DFT results

At the HSE level, interstitial O in amorphous In-Zn oxide (In:Zn = 2:1) (at a site where it rests at charge 0 as a peroxide ion, with O bonded to In at 2.17 Å, In at 2.18 Å, and O bonded to In at 2.14 Å, In at 2.26 Å, Fermi level at the conduction band minimum, against ½O2) (remark: a learned potential made the glass; not checked against measurements, and a related check on crystals missed; one site in one model) shows an E$_{form}$, charge state 0 of 0.77 eV and an E$_{form}$, charge state -2 of -0.41 eV.
According to HISS, an O vacancy (VO) in monoclinic ZrO$_2$ [No. 14] (O site type: 3 × Zr at mean 2.09 Å, spin polarization 0 μB at q = +2 and 1 μB at q = +1) (remark: such values missed their lab check) has a Franck–Condon relaxation energy in charge state +2 after a vertical transition from charge state +1 of 1.24 eV, a Huang–Rhys factor in charge state +2, starting from the geometry of charge state +1 of 31, an effective phonon frequency ħΩ for charge state +2 in the +2/+1 configuration coordinate diagram of 34 meV, a Franck–Condon relaxation energy in charge state +1 after a vertical transition from charge state +2 of 1.20 eV, a Huang–Rhys factor in charge state +1, starting from the geometry of charge state +2 of 30 and an effective phonon frequency ħΩ for charge state +1 in the +2/+1 configuration coordinate diagram of 35 meV.
According to LC-ωPBE-D3(BJ)/SMD//B3LYP-D4, Ge–H bond cleavage by H2O in the GeH(SiH$_3$)$_2$–H cluster model of SiGe in aqueous solution (adduct-free direct route in pure H₂O, 3 explicit waters in addition to the reactants) (remark: this method missed its lab check; ωB97M-V's barriers for Ge and SiGe are far above those from measured etch rates) has a free energy of activation ΔG$_{act}$ (25 °C, max. rise from reactants or any prior minimum) of 189.1 kJ/mol and a log10 of the pseudo-first-order Eyring rate constant per bond in s⁻¹ at 25 °C in pure water of -20.3.
According to r2SCAN-D4//ωB97X-D3(BJ), gaseous BCl(NH2)2 (name: diaminochloroborane) (remark: this method's mean absolute error is over its lab check's limit) has a vertical IP of 9.44 eV.
According to LC-ωPBE-D3(BJ)/SMD//B3LYP-D4 with no outer waters, the aqueous equilibrium [Fe(H2O)6]³⁺ + C2H3O2⁻ ⇌ [Fe(C2H3O2)(H2O)5]²⁺ + H2O (ligand, in any protonation state: acetate) (remark: the same calculation in ωB97M-V/SMD missed its lab check; the method's mean absolute error on like measurements is 8.8 log units) has a log10 of the complex formation constant at 25 °C of 15.8.
At the transition-state theory with Eckart tunneling on r2SCAN-D4//ωB97X-D3(BJ) level, the protolytic elimination of CH$_4$ from Si(CH$_3$)$_4$ + HCl to form SiCl(CH$_3$)$_3$ in the gas phase (remark: the same calculation in ωB97M-V missed its lab check on rates) shows a log10 of the bimolecular rate constant in cm³/(molecule·s) at 100 °C (high-pressure limit) of -32.1, a log10 of the bimolecular rate constant in cm³/(molecule·s) at 200 °C (high-pressure limit) of -28.0, a log10 of the bimolecular rate constant in cm³/(molecule·s) at 300 °C (high-pressure limit) of -25.3 and a log10 of the bimolecular rate constant in cm³/(molecule·s) at 400 °C (high-pressure limit) of -23.4.
According to DD-RSH-CAM, Zn on C's site in 3C-SiC [F-43m] has a FWHM at 300 K of the luminescence from electron capture by a centre of charge +2 of 0.45 eV.
According to transition-state theory on rev-vdW-DF2//r2SCAN+rVV10, the ligand transfer F* + SiHCl(CH3)2 → Cl* + SiHF(CH3)2, which hands Cl to a top Ga atom (originally bonded to 3 F and 2 O) on fluorinated β-Ga$_2$O$_3$(010) with 11.6×10¹⁴ F/cm² (1.37 nm² supercell) (remark: r2SCAN+rVV10 missed its lab check on barriers; the surface is metastable, as it has a lower form) has a base-10 logarithm of the forward rate per unoccupied site in s⁻¹, from the gas at 1 Torr, 150 °C of 1.9, a base-10 logarithm of the forward rate per unoccupied site in s⁻¹, from the gas at 1 Torr, 250 °C of 1.4, a base-10 logarithm of the forward rate per unoccupied site in s⁻¹, from the gas at 1 Torr, 350 °C of 1.1, a log10 k$_{ads}$→TS (s⁻¹) at 150 °C, adsorbed state as reactant of 4.3, a log10 k$_{ads}$→TS (s⁻¹) at 250 °C, adsorbed state as reactant of 5.7 and a log10 k$_{ads}$→TS (s⁻¹) at 350 °C, adsorbed state as reactant of 6.6.
At the LAK on r2SCAN geometries level, an O atom (bonded to 2 In and 1 Zn at 1.99 to 2.09 Å) in low-density amorphous structure of InGaZnO$_4$ at 5.24 grams per cubic centimetre (quenched, defect-free, sample ID 7) (remark: such values missed their lab check; a learned potential made the glass) shows an electric quadrupole coupling constant C_Q of the O-17 nucleus of 4.76 MHz.
At the a mean-field microkinetic model on r2SCAN+rVV10//rev-vdW-DF2 (worse than guessing on published processes) level, thermal ALD of Rh on Rh(111) using Rh(CH$_2$CHCH$_2$)(CO)$_2$ and H$_2$O (doses: 10 Pa for 2 s then 100 Pa for 10 s, with 5 s purges) (remark: this model missed its lab check; the model has no sink for the precursor's carbon, so any that stays limits growth; the slab's lower magnetic state isn't used; unlimited, CVD-like growth from an endless supply of gas, with solid C favoured) shows a net Rh growth per cycle at 300 °C of 9.6 atoms/nm² and a net Rh growth per cycle at 400 °C of 220 atoms/nm².
At the HSE06 on r2SCAN geometries level, an extra La atom in amorphous Al2O3 (Fermi level at mid-gap) (remark: not checked against measurements; a learned potential made the glass) shows a minimum-energy charge state q of 3 e.
According to r2SCAN on PBEsol geometries, random substitution of iridium by silicon in cubic Ir [No. 225] (defect-to-lattice-site ratio 5.8:100) has a DOS at E$_F$ of 0.82 states/(eV atom).
At the HSE06 ΔSCF on r2SCAN geometries level, an O atom (of a hydroxyl; neighbours Ga at 1.89 Å (which has 3 O), In at 2.16 Å (7 O); H at 0.980 Å; 0.98 Å from the defect) at an O vacancy holding two H (charge +2; as one H on metal and a hydroxyl; the missing O was bonded to 1 In and 2 Ga; nearest metals Ga at 1.6 Å, In at 2.1 Å, Ga at 2.7 Å, Ga at 3.0 Å and In at 3.2 Å) in amorphous In-Ga mixed oxide with a molar In-to-Ga ratio of 1:1 (remark: a learned potential made the glass; without the cell's charged background, about 0.2 eV higher per unit of positive charge) shows an oxygen 1s core-level binding energy minus its mean value in the film without defects of 1.63 eV.
According to a collision-limit estimate on r2SCAN-D4//PBE0-D3(BJ), the gas-phase reaction SnF4(PMe3) → SnF4 + PMe3 (remark: not checked against measurements) has a log10 of an upper bound on the high-pressure rate constant in s⁻¹ at 200 °C of 2.1, a log10 of an upper bound on the high-pressure rate constant in s⁻¹ at 300 °C of 4.9 and a log10 of an upper bound on the high-pressure rate constant in s⁻¹ at 400 °C of 6.9.
According to r2SCAN-D4//ωB97X-D3(BJ), the gas-phase dissociative electron attachment e⁻ + Hacnac → CH3NHC(CH3)CHCO⁻ + CH3 (parent molecule: 4-methylamino-3-penten-2-one) (remark: not checked against measurements; a ground state's spin is unsure) has a thermochemical threshold at 0 K of 3.53 eV.
According to HSE, a Fe interstitial defect (Fe$_\text{i}$) in β-Si$_3$N$_4$ (charge +2, spin 2, about Ci symmetry, nucleus: Si with 4 N at 1.72 to 1.78 Å, 3.47 Å from the atom with the most spin, mean of 2 alike, the highest in isotropic coupling's size of 3 such) has a spin-up minus spin-down electron count in the atom's Voronoi cell of 0.001 electrons and a d-orbital spin population in the atom's PAW sphere of 0.001 electrons.
According to rev-vdW-DF2, an ordered monolayer of the carboxylic acid C13H10O2 (R-COOH → RCOO* + ½ H2, R = biphenyl-4-yl) on unmodified ruthenium (0001) (2-molecule cell, 4.54 molecules/nm²) (remark: this kind of calculation missed its lab check; such changes were mostly too negative) has an overlayer-induced change in work function ΔW of -2.00 eV.
According to harmonic transition-state theory on rev-vdW-DF2, the reaction TiCpCl* → Ti(Cp)* + Cl* on N/Ti-terminated TiN(100) (remark: this method missed its lab check on barriers) has a base-10 logarithm of the forward reaction rate constant in s⁻¹ at 200 °C of -2.5, a base-10 logarithm of the forward reaction rate constant in s⁻¹ at 300 °C of 0.2, a base-10 logarithm of the forward reaction rate constant in s⁻¹ at 400 °C of 2.2 and a log10(k$_{rev}$/s⁻¹) at 300 °C, per site at unit coverages of 10.6.
At the RPBE//rev-vdW-DF2 level, Cu(acac)2* + H* → Cu(acac)* + Hacac* on Cu(111) (Hacac: acetylacetone (enol), acac: acetylacetonate) (remark: the saddle is only one stage's, and another may be higher; DFT didn't follow the whole path) shows an E$_{act}$ vs. separately adsorbed reactants of 0.73 eV.
At the HSE level, O_i near the a-Al$_2$O$_3$/a-InGa$_3$Zn$_2$O$_8$ interface (6.4 Å into the amorphous InGa3Zn2O8 from interface 2, bonded to 1 O at charge +2, bonded to 1 Ga + 2 In + 1 Zn at charge -2) (remark: one site in one model; the defect moves or rebonds away from this site; this method missed its lab check) shows a +1/0 trap level above the valence band edge of amorphous InGa$_3$Zn$_2$O$_8$ of 1.14 eV, a (+1/0) charge transition level below the CBM of amorphous InGa$_3$Zn$_2$O$_8$ of 1.72 eV, a +1/0 trap level above the valence band edge of amorphous Al$_2$O$_3$ of 0.73 eV, a (+1/0) charge transition level below the CBM of amorphous Al$_2$O$_3$ of 4.71 eV, a 0/-2 trap level above the valence band edge of amorphous InGa$_3$Zn$_2$O$_8$ of 1.63 eV and a (0/-2) charge transition level below the CBM of amorphous InGa$_3$Zn$_2$O$_8$ of 1.23 eV.
According to r²SCAN, migration of the H interstitial in hexagonal TiB$_2$ [No. 191] (highest saddle point for diffusion in the (001) plane, H coordinated by 2 B and 2 Ti) (remark: rough, from a coarse k-mesh) has a defect relaxation volume of 2.6 Å^3.
According to ωB97M-V/SMD//B3LYP-D4, the aqueous reaction SiF$_3$-NH$_2$ + F⁻ (Si–N cleavage, SiN_x cluster model) (3 additional explicit water molecules, 1 M etchant, associative mechanism) (remark: this method missed its lab check) has a complexation free energy at 25 °C (reactant complex minus separated reactants) of 39.2 kJ/mol, a free-energy difference at 25 °C (first intermediate, an adduct, minus separated reactants) of -27.1 kJ/mol, a Gibbs energy at 25 °C of the second transition state, where the silicon–oxygen bond forms, referenced to infinitely separated reactants of 10.9 kJ/mol, a G(INT2, adduct) − G(separated reactants) at 25 °C of 9.8 kJ/mol, a relative Gibbs energy of intermediate 3 (adduct, 25 °C, separated reactants = 0) of -74.1 kJ/mol and a Gibbs free energy of the fourth transition state (Si-N bond cleavage) relative to the separated reactants at 25 °C of -37.1 kJ/mol.
At the HSE06 on r2SCAN+rVV10 geometries level, the nonpolar orthorhombic Pbcn polymorph of Hf$_{0.5}$Zr$_{0.5}$O$_2$ at cation fractions of 12.5% Ga and 12.5% Nb (fully relaxed, single Hf$_{12}$Zr$_{12}$Ga$_4$Nb$_4$O$_{64}$ SQS) (remark: not checked against measurements) shows an E − E_Pca2_1 of -31.1 meV per formula unit.
At the r2SCAN+rVV10 level, the reaction B-N + NH3 → B-NH2 + H-N of one molecule with one B-N bond in sp²-hybridized amorphous BN (at the transition state for one representative 1.47 Å B–N bond, attacked B coordinated by 3 N, leaving N by 3 B at 110° and 122° to that bond) (remark: the glass is a bond-switching model; the attacked bond doesn't fully break) shows a Bader atomic charge Q of the attacked boron centre of 2.28 e, a Bader charge q(N) of the leaving atom of -2.10 e, a net Bader charge on the reacting molecule's N of -1.42 e and a net Bader charge on the transferring H of 0.50 e.